First-principles data

the study of adsorption in HSE06+D4 (starting from r²SCAN's structures) gives the (1 1 -2) surface of La2MgMnO6 in No. 14 (slab: large) an adsorption energy E_ads of OH calculated using HSE06 with the D4 dispersion correction of 1.05 eV.
r²SCAN predicts that chalcopyrite cadmium germanium arsenide in No. 122 has a modulus of rigidity (G) of 31 GPa and an elastic modulus of 80 GPa. Experimentally, CdGeAs2 (I-42d) has a shear modulus of 28 GPa and a Young's modulus of 76.2 GPa.
HSEsol predicts that In18GeSb6S35 in No. 6 has a ΔHf of -0.52 eV atom⁻¹.
r²SCAN gives Sc3Ti3N5 in No. 8 a net spin moment of 0.00 μ_B/atom.